According to LAK on r2SCAN geometries, an O atom (bonded to 2 Ga and 1 Zn at 1.80 to 2.18 Å) in a-In–Ga–Zn–O with cation ratio In:Ga:Zn = 1:3:2 (defect-free, quenched sample 4) (remark: such values missed their lab check; a learned potential made the glass) has a ¹⁷O QCC (C_Q) of 3.26 MHz.
According to HSE06 on r2SCAN geometries, an O atom (bonded to 1 In and 2 Ga; 3.81 Å from the defect) at interstitial H (charge -1; as a hydroxyl; nearest metals Ga at 2.4 Å, In at 2.7 Å, Ga at 2.7 Å, In at 2.9 Å and Ga at 3.2 Å) in amorphous InGaZnO₄ cooled from the melt at 3 K/ps (remark: such values missed their lab check; a learned potential made the glass; it may ionize in a larger cell; metals trap two of the electrons, and in HSE06 such forms are almost never as stable as charge +1) has a ¹⁷O QCC (C_Q) of 5.65 MHz.